Calculated properties

formula	symmetry	functional	result
HgSc2S4	Fd-3m	r²SCAN	shortest Hg–S distance 2.54 angstrom; shortest Sc–S distance 2.59 angstrom
Sc3Ag2In4	C2/m, #12	r²SCAN	N(E_F) 0.50 per eV per atom